BiTaC2 (#160) was studied in PBE+D3(BJ), where its CBM effective mass equals 0.55 mₑ.
In2Al3N5 (#166) was studied in LDA, where its CBM effective mass equals 0.33 mₑ.
Within PBE, NbNO (#109) is found to have a CBM effective mass of 0.40 mₑ.
Cs2Tl2Br3F3 (#160) was studied in WC, where its CBM effective mass equals 0.49 mₑ.
Within TPSS, CuAlSiO4 (#24) (at 3 gigapascals) is found to have a CBM effective mass of 0.46 mₑ.
Ag2TaNbO6 (#5) was studied in PBEsol (remark: doubtful: the cells may differ in a second way, such as a distortion that only some of them made, so their differences needn't come from the stated change), where its CBM effective mass equals 0.74 mₑ.
Ga4ScAlN6 (#8) (uniaxial strain ∥ [001]: -1.2%) was studied in r2SCAN, where its CBM effective mass equals 0.23 mₑ.
Within GLLB-SC, cubic perovskite CaSnO3 (#221) is found to have a CBM effective mass of 0.27 mₑ.